Calculated properties

Formula & Space group & Case & Functional & Remark & Result & experimental value \\
\hline
BiCoK3MgO6 & C2 & - & MS1 & doubtful: it includes the strain energy of another functional's geometry & formation energy from the elements -1.49 eV/atom & - \\
Ge2HfO8Sn & Cmmm & - & DFT (PBEsol) & doubtful: two programs disagree under PBEsol & average κL at room temperature 17.14 W/(m·K); average lattice thermal conductivity of the isotopically pure crystal at room temperature 17.44 W/(m·K) & - \\
CaMg2VO4 & Cmmm & - & HISS & not the ground state & highest Gamma-point phonon wavenumber of the calculated cell 613.7 1/cm; largest on-site spin moment 2.416 μ_B; mixing enthalpy with respect to Cmmm Mg3VO4 and Cmmm Ca3VO4 76.62 meV per atom & - \\
BeCu2S3SeSn & P1 & at 5 GPa & DFT (PBEsol) & - & calculated energy gap 0.56 eV & - \\
BeBr2Cl2Cu2 & Fmm2 & - & BEEF-vdW & - & average volume per atom 23.5 Å3/atom & - \\
Al3PdZr2 & R-3m & +1.5% strain applied along the [1-100] axis & EAM (force field) & doubtful: it relaxed to a cell whose proportions differ from the given one's by over 8% & lowest zone-center optical phonon frequency (negative if imaginary) 81.11 1/cm & - \\
AgAlS2 & P3m1 & (10-10) biaxial strain, ε = -0.5% & SCAN+rVV10 & - & calculated energy gap 2.32 eV & unstrained AgAlS2 (chalcopyrite, I-42d): band gap 3.13 eV \\
Al3GaN2P2 & P3m1 & (0001) biaxial strain, ε = +1.5% & DFT (PBEsol) & - & average volume per atom 15.6 Å3/atom & - \\
AlB2-type NbB2 & P6/mmm & -1.6% biaxial strain in the (10-10) plane & rev-vdW-DF2 & - & average volume per atom 9.1 Å3/atom & - \\
Ga4S3Te & P3m1 & - & ωB97X & - & calculated lowest direct bandgap 5.175 eV & - \\
HgNa2S4Si & I-42m & -4.5% strain applied along the [110] axis & PET-OMAD-S (machine-learned potential) & without LO-TO splitting & highest Γ-point phonon frequency 542 1/cm & - \\
CrF6Y & R-3 & (0001) biaxial strain, ε = -1.5% & HLE17 & - & magnetic moment per atom 0.38 μB/atom & - \\
Al3BN2P2 & Cm & with the lattice vectors of Al3BN2As2 & DFT (PBEsol) & - & lowest zone-center optical phonon frequency (negative if imaginary) 153.3 1/cm & - \\
BiF6In & R-3 & - & hybrid DFT (HSE06) & - & calculated energy gap 5.44 eV & - \\
FeHf2Mo & Fm-3m & - & HSEsol & - & average DOS within approximately ±0.2 eV of the Fermi level 1.061 states/eV per atom; polycrystalline shear modulus in the Voigt-Reuss-Hill approximation 65.45 GPa; VRH Young's modulus 174.8 GPa; elastic modulus C11 333.0 GPa; elastic modulus C12 98.36 GPa; elastic modulus C44 43.34 GPa & - \\
H2Na2S & C2/c & - & PET-MAD-S 1.6 (machine-learned potential) & - & polycrystalline shear modulus in the Voigt-Reuss-Hill approximation 13.15 GPa; VRH Young's modulus 34.22 GPa; Poisson's ratio νH in the Hill approximation 0.302; polycrystalline P-wave velocity 5.029 km/s; polycrystalline transverse sound velocity 2.681 km/s; Debye temperature ΘD from the average sound velocity 365.4 K & - \\